With optB88-vdW on rev-vdW-DF2 geometries, we obtain for an ordered monolayer of the phosphonic acid C11H25O3P (R-PO(OH)2 → RPO3H* + H*, R = undecyl, H* on a surface anion) on TiO2(101) (anatase, clean surface) (molecules packed at 2.58 per nm², 1 to a cell) (remark: this kind of calculation missed its lab check; such changes were mostly too negative) a change in work function on coating (the step in the vacuum level, with no band bending) of -1.30 eV.